Within r2SCAN meta-GGA, Co4PdAl5(110) (space group P4/mmm) (t_film = 7.9 Å) is found to have a work function of 4.89 eV. Within HISS, Sn3Ge4C(11-20) (space group P3m1) (t_film = 10.1 Å) is found to have a work function of 4.77 eV. Within DFT (PBEsol), TaWGe2Si2(110) (space group P4/mmm) (t_film = 9.3 Å) is found to have a work function of 4.41 eV. PtCu5(001) (space group P2/m) (t_film = 6.2 Å) was studied in r2SCAN meta-GGA (remark: doubtful), where its work function equals 4.87 eV. Within HSE06 hybrid DFT, the (10-10) surface of FeCo5 (space group P-3m1) (10.2 Å film) (remark: doubtful: the cells may differ in a second way, such as a distortion that only some of them made, so their differences needn't come from the stated change) is found to have a work function of 4.55 eV. Within r2SCAN+rVV10, the (001) surface of CaNiIn2 (space group Cmcm) (3.8 Å film) is found to have a work function of 3.76 eV. Within HSE06 hybrid DFT, a (100) film of TiSiSb (about 9 Å thick (on the ordered crystal's own axes), with Hf for the outermost Ti) is found to have a work function of 4.05 eV. Within r2SCAN+SOC, Ta5RhPt4(101) (space group P4/mmm) (t_film = 11.1 Å) is found to have a work function of 4.59 eV.